Ni2BiSbAsP (space group P21, no. 4) / MS-PBEl / calculated band gap 0.0 eV
Ga4NPAs2(100) surface (space group I-42m, no. 121), 13.3 Å thick layer / HISS / calculated band gap 0.7 eV
Cd4SnS4Se (space group R3m), (11-20) surface, 5.8 Å film / HSE (remark: doubtful: the cell's symmetry or starting geometry may have kept it from a lower structure) / calculated band gap 0.2 eV
ZrPbO4 (space group I41md, no. 109) / HSE / calculated band gap 2.4 eV
Pt2CuZn (space group I4/mmm, no. 139) / LDA / calculated band gap 0.0 eV
SrSiAs2O8(100) surface (space group C2/m, no. 12), 11.8 Å thick layer / r2SCAN+D4 / calculated band gap 0.0 eV
RaAgSF (space group P4/nmm), (100) surface, 6.4 Å film / TASK / calculated band gap 2.6 eV
SnZrO3 (space group R-3, no. 148), two-dimensional structure, layer count 3 / LDA (VWN) / calculated band gap 2.2 eV
Sc2PBi(11-20) surface (space group R3m, no. 160), 3.7 Å thick layer / GGA-PBEsol / calculated band gap 0.0 eV
W3Mo3Al2 (space group R32), (10-10) surface, 10.1 Å film / HISS / calculated band gap 0.0 eV
pyrite-type RuS2 (space group Pa-3), (110) surface, 7.9 Å film / HSE06@PBE / calculated band gap 0.6 eV; vs measured: bulk RuS2 (pyrite, Pa-3): band gap = 1.3 eV (indirect, approximate, optical absorption)
MgLaSc2Pd4(11-20) surface (space group R-3m, no. 166), 4.6 Å thick layer / HSE / calculated band gap 0.0 eV
VSn2S6 (space group R-3, no. 148), two-dimensional structure, layer count 2 / r²SCAN / calculated band gap 0.0 eV
YFe2BSi(100) surface (space group I4mm, no. 107), 5.6 Å thick layer / HISS / calculated band gap 0.0 eV
Mg3ZnGe2O8 (space group R-3m) / HSE / calculated band gap 4.3 eV
MgCdZn4P4 (space group C2/m) / Hartree-Fock / calculated band gap 6.0 eV